DFT results

We ran HLE16 on Cd2Zn4SeS5 (P1) (+1% uniaxial strain along [001]) and found that its theoretical band gap is 3.0 eV.

When CaLaS2 (P4/mmm) is calculated with DFT-LDA, the bulk modulus is 82 GPa.

We ran vdW-DF on HgPtCl6 (No. 12) ([001] axis strained uniaxially by -3%) and found that its volume is 27 Å³/atom.

We ran TASK on PbFe2I6 (No. 12) and found that its largest spin moment on one atom is 3.625 μB.

We ran DFT (r2SCAN) on Na2TlBiBr6 (No. 146) and found that its volume is 34 Å³/atom.

When Li3YSc2S3Te3 (P31m) is calculated with HLE16, the theoretical band gap is 1.5 eV.

We ran DFT-LDA on CaSc2AlO (No. 123) and found that its volume is 17 Å³/atom.

When K2VMnF6 (No. 225) is calculated with hybrid DFT (HSE06), the volume is 15 Å³/atom.

We ran r²SCAN-L on Ti4C2SbP (No. 187) and found that its volume is 14 Å³/atom.

When NaSi (P3m1) is calculated with vdW-DF-cx, the formation energy is 0.0 eV/atom.

When MgYScHfO6 (No. 146) (-3.6% biaxial strain parallel to (0001)) is calculated with DFT (r2SCAN), the static dielectric constant is 14.

When NSe2O (No. 2) (pressure: 0.5 GPa) is calculated with r²SCAN+D3(BJ) (remark: without LO-TO splitting), the highest zone-center phonon frequency is 854 cm-1.

We ran mBEEF on CsPbTlCl6 (No. 149) (+2% biaxial strain parallel to (11-20)) and found that its volume is 38 Å³/atom.

When FeAuNi (I4mm) is calculated with hybrid DFT (HSE06), the lowest optical phonon at the zone centre (negative if imaginary) is 92.80 cm⁻¹.

We ran SevenNet-l3i5 (machine-learned potential) on ordered Sc0.2In0.6Al0.2N (No. 160) (uniaxial strain ∥ [1-100]: +3%, transverse dimensions constant) and found that its energy relative to the unstrained cell is 8.927 meV/atom and its uniaxial stress, positive in tension is 6.343 GPa.

When SrCaS6 (P-4) is calculated with DFT (r2SCAN), the lowest optical phonon at the zone centre (negative if imaginary) is 78.77 cm⁻¹, the mean electronic relative permittivity is 6.040 and the long-wavelength refractive index (mean over directions) is 2.458.

When MoP4 (No. 12) is calculated with DFT (PBEsol), the phonon-limited resistivity at 300 K is 48 μΩ cm.

We ran SevenNet-0+D3(BJ) (machine-learned potential) on ordered Ag2SnSe1.5S0.5Te (No. 1) and found that its shear modulus (Hill average) is 4.81 GPa, its Young's modulus (Hill average) is 13.93 GPa, its highest zone-centre vibration of the computed cell is 304.8 cm⁻¹, its energy of mixing from Ag2SnSe2Te and Ag2SnS2Te in the Cmc21 structure is -0.393 meV/atom, its Poisson's ratio (Hill average) is 0.449 and its longitudinal speed of sound in a polycrystal is 2.996 km/s.

We ran TASK on MgAu2O4 (No. 88) and found that its hole mass (harmonic mean over directions) is 0.910 m_e.

When ordered Rb0.5K1.5S (No. 115) is calculated with GAM, the shear modulus (Hill average) is 8.94 GPa, the Young's modulus (Hill average) is 22.96 GPa, the elastic constant C11 is 29.37 GPa, the elastic constant C12 is 13.98 GPa and the elastic constant C13 is 10.04 GPa.

When Ag4Zn2InGa (Cmmm) (+0.75% uniaxial strain along [001]) is calculated with DFT (r2SCAN), the longest distance from Zn to its first shell of neighbours is 2.981 Å and the mean transverse strain is -0.280 %.

When TiCoRhCu (No. 216) is calculated with MACE-MPA-0 (machine-learned potential), the bulk modulus is 188 GPa.

We ran DFT (PBEsol) on Bi2O2S (No. 164) (-1% biaxial strain parallel to (0001)) (remark: without LO-TO splitting) and found that its highest zone-center phonon frequency is 376 cm-1.

We ran hybrid DFT (HSE06) on VTiCN (No. 160) and found that its lowest optical phonon at the zone centre (negative if imaginary) is 194.9 cm⁻¹.

We ran hybrid DFT (HSE06) on Eu4STe3 (C2/m) and found that its largest spin moment on one atom is 6.962 μB.

We ran MACE-MPA-0 (machine-learned potential) on BeZn4SeTe4 (Imm2) and found that its lowest optical phonon at the zone centre (negative if imaginary) is 42.30 cm⁻¹.

When pyrite-type PbO2 is calculated with hybrid DFT (HSE06), the energy relative to the Pnnm structure is 61.41 meV/atom.

We ran PBEsol+DMFT on HFeO2 (P1) and found that its largest lasting moment of a d shell in the paramagnet is 4.714 μB and its largest instantaneous moment of a d shell is 4.740 μB.

When Hf2ZrCN2 (No. 156) ([11-20] axis strained uniaxially by +3%) is calculated with r²SCAN+SOC, the volume is 12 Å³/atom.

When Fe5Ga (No. 12) is calculated with MN15-L, the density of states within about 0.2 eV of the Fermi level is 0.530 states/eV per atom, the spin polarisation near the Fermi level is -50.75 % and the largest spin moment on one atom is 2.864 μB.

We ran optB86b-vdW on LaMnCo2 (R-3m) and found that its net magnetic moment is 0.9 μB/atom.

When Y2PdAg (No. 123) is calculated with DFT-LDA, the density of states within about 0.2 eV of the Fermi level is 0.779 states/eV per atom and the mean Fermi velocity is 5.191 10⁵ m/s.